At the SevenNet-l3i5 (machine-learned potential) level, MnCoNiAl (P4mm, tetragonal) (+1.5% [110]/[001] shear strain) shows an energy relative to the unstrained cell of 0.729 meV/atom and a shear stress of 1.333 GPa.
According to MACE-MPA-0 (machine-learned potential), orthorhombic ruthenium diboride (ε_[001] = -1%, uniaxial) has an energy relative to the unstrained cell of 1.690 meV/atom and a uniaxial stress, positive in tension of -6.059 GPa.
According to SevenNet-l3i5+D3(BJ) (machine-learned potential), ordered W$_{0.5}$Mo$_{0.5}$SSe (P3m1, trigonal) (+1.2% [11-20]/[0001] shear strain) has an energy relative to the unstrained cell of 0.075 meV/atom and a shear stress of 0.108 GPa.
At the DFT (LDA) level, Pb$_{6}$SeS$_{5}$ (C2/m, monoclinic) ((010) biaxial strain, ε = -0.75%) shows an energy relative to the unstrained cell of 0.847 meV/atom and a mean in-plane stress, positive in tension of -0.802 GPa.
At the PET-OMAD-S+D3(BJ) (machine-learned potential) level, K$_{3}$BiO$_{3}$ (P2$_{1}$3, cubic) ((111) biaxial strain, ε = -2.25%) shows an energy relative to the unstrained cell of 2.153 meV/atom and a mean in-plane stress, positive in tension of -0.815 GPa.
According to DFT (LDA), Sn$_{2}$NF (Pmn2$_{1}$, orthorhombic) (uniaxial strain ∥ [100]: -3%, transverse dimensions constant) has an energy relative to the unstrained cell of 4.894 meV/atom and a uniaxial stress, positive in tension of -3.057 GPa.
According to DFT-PBEsol, ordered In$_{0.5}$Al$_{0.5}$P (P-4m2, tetragonal) (ε_[001] = +2.4%, uniaxial) has an energy relative to the unstrained cell of 2.771 meV/atom and a uniaxial stress, positive in tension of 1.687 GPa.
At the PET-MAD-S 1.6 (machine-learned potential) level, CaZn$_{2}$P$_{2}$ (P-3m1, trigonal) (+2% equibiaxial strain in (0001), other strain components zero) shows an energy relative to the unstrained cell of 8.144 meV/atom and a mean in-plane stress, positive in tension of 3.281 GPa.
According to MACE-MPA-0 (machine-learned potential), InGaSeTe (Ima2) (-1% biaxial strain in the (001) plane) has an energy relative to the unstrained cell of 0.981 meV/atom and a mean in-plane stress, positive in tension of -0.544 GPa.
According to DFT (LDA), Ag$_{7}$In$_{3}$ (P3m1, trigonal) ((0001) biaxial strain, ε = -0.75%) (remark: doubtful) has an energy relative to the unstrained cell of 1.030 meV/atom.
At the DFT-r2SCAN level, La$_{2}$O$_{3}$ (lanthanum oxide) (P6/mmm, hexagonal) (+2% equibiaxial strain in (0001), other strain components zero) shows an energy relative to the unstrained cell of 9.863 meV/atom and a mean in-plane stress, positive in tension of 3.619 GPa.
According to CHGNet 0.3.0 (machine-learned potential), Be$_{3}$CdO$_{4}$ (Pm, monoclinic) ((001) biaxial strain, ε = -1.5%) has an energy relative to the unstrained cell of 3.118 meV/atom and a mean in-plane stress, positive in tension of -3.635 GPa.
At the DFT-PBEsol level, In2GaAl3N6 (Cm) (-2.4% uniaxial strain along [100]) shows an energy relative to the unstrained cell of 5.263 meV/atom and a uniaxial stress, positive in tension of -5.651 GPa.
At the PET-OMat-S (machine-learned potential) level, CuAlSiSe$_{4}$ (I-4, tetragonal) ((001) biaxial strain, ε = +3%) shows an energy relative to the unstrained cell of 7.507 meV/atom and a mean in-plane stress, positive in tension of 1.618 GPa.
According to EAM (force field), MgPd$_{6}$Au (P4/mmm, tetragonal) ((110) biaxial strain, ε = +3%) has an energy relative to the unstrained cell of 16.67 meV/atom and a mean in-plane stress, positive in tension of 5.593 GPa.
According to SevenNet-l3i5 (machine-learned potential), Ba$_{2}$SrTi$_{3}$O$_{9}$ (Cmmm, orthorhombic) (ε_[100] = +1.6%, uniaxial) has an energy relative to the unstrained cell of 2.528 meV/atom and a uniaxial stress, positive in tension of 3.926 GPa.
At the DFT-r2SCAN level, ordered Zr$_{0.25}$Ti$_{0.75}$Si$_{2}$ (Amm2, orthorhombic) (ε_[100] = +1.5%, uniaxial) shows an energy relative to the unstrained cell of 2.838 meV/atom and a uniaxial stress, positive in tension of 3.984 GPa.
At the PET-OMAD-S (machine-learned potential) level, PbSi$_{3}$CGe$_{3}$ (Pmm2, orthorhombic) (+2% equibiaxial strain in (100), other strain components zero) shows an energy relative to the unstrained cell of 8.276 meV/atom and a mean in-plane stress, positive in tension of 3.224 GPa.
According to DFT-PBEsol, LiNaO (P4/nmm) (-0.8% biaxial strain in the (001) plane) has an energy relative to the unstrained cell of 0.627 meV/atom and a mean in-plane stress, positive in tension of -0.976 GPa.
According to DFT-PBE, KNO3 (R3m) (+2% uniaxial strain along [1-100]) has an energy relative to the unstrained cell of 0.370 meV/atom and a uniaxial stress, positive in tension of 0.490 GPa.
According to SevenNet-l3i5 (machine-learned potential), MnFeCo3Ni3 (P4mm) (+1.5% biaxial strain in the (001) plane) has an energy relative to the unstrained cell of 2.274 meV/atom and a mean in-plane stress, positive in tension of 2.049 GPa.
According to rigid-ion Morse (force field), MgZnO2 (P3m1) (-2.4% uniaxial strain along [11-20]) has an energy relative to the unstrained cell of 2.084 meV/atom and a uniaxial stress, positive in tension of -2.396 GPa.
At the DFT-PBEsol level, a sheet of GeP (+2.25% biaxial strain in its plane) shows an energy relative to the unstrained cell of 9.334 meV/atom and a mean in-plane stress, positive in tension of 1.966 N/m.
According to DFT-PBE, ordered BaZr$_{0.5}$Ti$_{0.5}$O$_{3}$ (P4/mmm, tetragonal) ((001) biaxial strain, ε = -3%) (remark: doubtful) has an energy relative to the unstrained cell of 28.54 meV/atom.